As₄S₃Te₃, nanosheet; GGA-PBEsol; average distance from each atom to its closest neighbor 2.574 Å; vertical height h between the lowest and highest atoms 7.151 Å; lattice parameter a 3.796 Å; lattice parameter b 6.477 Å; As-site bond length averaged over the 6 nearest neighbours 2.732 Å